Calculated properties

| Formula | Symmetry | Functional | Average volume per atom [Å³/atom] |
|---|---|---|---|
| ZrNbZn6 intermetallic | Amm2 | DFT-PBEsol | 15.3 |
| ZrFeRhIn | F-43m | MACE-MPA-0 (machine-learned potential) | 16.8 |